Computed values

| Compound | Symmetry | Theory | Real permittivity ε′ at 633 nm | Imaginary part of the dielectric function at 633 nm |
|---|---|---|---|---|
| Zr6RhP2 | P-62m | r²SCAN | -1.8 | 23 |
| V2MnAl | Immm | r²SCAN | 12 | 28 |